Calculated properties

We ran harmonic transition-state theory on rev-vdW-DF2 on Ru(OH)* + H* -> Ru* + H2O* on ruthenium(10-15) (remark: this method missed its lab check on barriers; the saddle is only one stage's, and another may be higher; DFT didn't follow the whole path) and found that its base-10 logarithm of the per-site forward rate constant in s⁻¹ at 200 °C and unit coverages is -1.1, its base-10 logarithm of the per-site forward rate constant in s⁻¹ at 300 °C and unit coverages is 1.5, its base-10 logarithm of the per-site forward rate constant in s⁻¹ at 400 °C and unit coverages is 3.3 and its lg(k_rev/s⁻¹) at 300 °C, site-normalised, unit coverages is 7.9.
When O2* → 2 O* on acac-precovered Rh(111) (1.3 acac/nm²) (1.57 nm² cell, acac: acetylacetonate) is calculated with harmonic transition-state theory on rev-vdW-DF2 (remark: this method missed its lab check on clean surfaces' barriers), the log10 k_fwd (s⁻¹) at 200 °C is 12.7, the log10 k_fwd (s⁻¹) at 300 °C is 12.8, the log10 k_fwd (s⁻¹) at 400 °C is 12.8 and the lg(k_rev/s⁻¹) at 300 °C, site-normalised, unit coverages is -10.1.
When the surface reaction OH(ads) → H(ads) + O(ads) on Ir(111) is calculated with harmonic transition-state theory on rev-vdW-DF2 (remark: this method missed its lab check on barriers), the log10 k_fwd (s⁻¹) at 200 °C is 4.7, the log10 k_fwd (s⁻¹) at 300 °C is 6.2, the log10 k_fwd (s⁻¹) at 400 °C is 7.2 and the lg(k_rev/s⁻¹) at 300 °C, site-normalised, unit coverages is 3.1.
We ran harmonic transition-state theory on optB88-vdW//rev-vdW-DF2 on AlH2Cl* → AlH2* + Cl* on Mo(110) (remark: the same calculation in rev-vdW-DF2 missed its lab check on barriers; no saddle, as the path falls straight to the products) and found that its log10 k_fwd (s⁻¹) at 200 °C is 12.1, its log10 k_fwd (s⁻¹) at 300 °C is 12.1, its log10 k_fwd (s⁻¹) at 400 °C is 12.1, its lg(k_rev/s⁻¹) at 300 °C, site-normalised, unit coverages is 10.3 and its log10 of the fraction of gas-phase collisions with the surface that lead to reaction at 300 °C is 0.0.